Simulation summary

Ag2 As1 Mn1 S4 (I-4); r²SCAN; magnetisation 0.26 T